Compound & Space group & System & Method & Remark & Energy of formation [eV] \\
\hline
hP12-tungsten diboride & P6$_3$/mmc & neutral W vacancy (V$_\text{W}$), B-rich environment, 48 atoms per supercell & GGA-PBE & - & 1.07 \\
monoclinic Si$_3$CGe$_2$ & Cm & neutral C vacancy (V$_\text{C}$), supercell size: 30 atoms, reference: pure elements & PET-OMAD-S (machine-learned potential) & - & 0.68 \\
body-centered tetragonal zinc(II) oxide & - & neutral Zn interstitial (Zn$_\text{i}$), in-plane strain: +3% biaxial, plane: (001), cell size: 32 atoms, μ_O at the O-rich limit & PBE+D3 & doubtful: it includes the strain energy of another functional's geometry & 5.27 \\
monoclinic ordered Al$_{0.5}$In$_{1.5}$GaTe$_2$S$_2$ & Pm & neutral Te vacancy (V$_\text{Te}$) (next to 2 Al, 1 Ga and 1 In), supercell size: 28 atoms, reference: pure elements & GGA-PBE & - & 0.29 \\
PbFCl-type BaFBr & - & neutral Br interstitial (Br$_\text{i}$), supercell size: 24 atoms, reference: pure elements & SevenNet-0 (machine-learned potential) & doubtful & 1.47 \\
monoclinic HfTi$_2$VO$_8$ & P2/m & neutral O vacancy (Vac$_\text{O}$) (next to 2 Ti and 1 V), supercell size: 24 atoms, reference: pure elements & WC & doubtful: it includes the strain energy of another functional's geometry & 4.77 \\
orthorhombic calcium hydride & - & neutral H interstitial (H$_\text{i}$), Ca-rich environment, 24 atoms per supercell & GGA-PBE & - & 2.58 \\
hexagonal PbI$_2$ (lead(II) iodide) & P6$_3$mc & neutral Pb vacancy (V$_\text{Pb}$) (site 1 of 2), Pb-rich environment, 36 atoms per supercell & SevenNet-0+D3(BJ) (machine-learned potential) & - & 2.45 \\